{"formula": "R-3m NaN3(01-12) on R-3 La4Ti3O12(10-14)", "xc": "r2SCAN+rVV10 with HSE06 band edges", "valence band step from La₄Ti₃O₁₂ to NaN₃ [eV]": 0.31, "conduction band step from La₄Ti₃O₁₂ to NaN₃ [eV]": 1.05}